{"formula": "V2Se5", "sg": "#65", "xc": "LAK", "remark": "doubtful", "density of states within about 0.2 eV of the Fermi level [states/eV per atom]": 0.465, "spin polarisation near the Fermi level [%]": 47.79}
{"formula": "SrLa2P2Cl2", "sg": "#9", "xc": "PBEsol", "shortest distance from Cl to its first shell of neighbours [Å]": 2.893, "longest distance from Cl to its first shell of neighbours [Å]": 3.795}
{"formula": "hexagonal Ge2Sb2Te5", "sg": "P-3m1", "xc": "rev-vdW-DF2", "volume [Å³ per atom]": 30.1}
{"formula": "HfZr2Ti3N6", "sg": "#8", "case": "(001) in-plane biaxial strain of +3%", "xc": "r2SCAN", "lattice constant a [Å]": 16.64, "lattice constant b [Å]": 3.219, "lattice constant c [Å]": 5.363, "density [g/cm³]": 7.249, "mean distance to the nearest neighbour [Å]": 2.158, "shortest distance from N to its first shell of neighbours [Å]": 2.079}